Simulation summary

[r2SCAN-D4//ωB97X-D3(BJ)] gas-phase dissociative electron attachment e⁻ + CoCl2(PMe3) → CoCl2⁻ + PMe3 (remark: not checked against measurements): thermochemical threshold energy at 0 K = -1.04 eV